Computed values

| formula | case | functional | remark | result |
|---|---|---|---|---|
| slab model of the monoclinic HfO2 (-111) surface (P21/c, free-standing, 6 cation layers) | 2 H2O per side, doping 2 Al_Hf and 1 V_O per 44 Å² cell, dopants in the top cation layer | LDA on r²SCAN+rVV10 geometries | not checked against measurements; includes a lasting rearrangement of the host; sensitive to the arrangement of H | change in vacuum-level offset upon doping (face nearer the dopants minus far face) -0.80 eV |
| a free-standing (010) film of 6 cation layers cut from polar orthorhombic (Pca21) HfO2 | polar axis c, 2×1 cell, bare, doped with 1 Si for Hf per 53 Å² cell, dopants in the middle layers | LDA on r²SCAN+rVV10 geometries | not checked against measurements; its sign can depend on which middle layer the dopants took | doping-induced shift in the vacuum-level offset (high-E_vac side minus low-E_vac side, as assigned before doping) 0.05 eV |
| free-standing ZrO2 slab (parent phase: polar orthorhombic Pca21, orientation: (111), cation layers: 6) | polar axis c, with 1 × (OH⁻ added on the positive face and H⁺ added on the negative face), doped with 1 Si for Zr per 46 Å² cell, dopants in the outermost cation layer at the polarization's negative face | PBEsol on r²SCAN+rVV10 geometries | not checked against measurements; includes a lasting rearrangement of the host; sensitive to the arrangement of H | Δ[E_vac(+P face) − E_vac(−P face)] on doping -0.77 eV |
| unsupported w-AlN(0001) film (P6_3mc, 7 cation layers) | 2×2 lateral cell, 3 adsorbed OH⁻ on the positive polar face and 3 H⁺ on the negative one, 1 Sc on Al sites per 33 Å² in the central layers of the film | r²SCAN on r²SCAN+rVV10 geometries | not checked against measurements; sensitive to the arrangement of H; its sign can depend on which middle layer the dopants took | Δ[E_vac(+P face) − E_vac(−P face)] on doping -0.07 eV |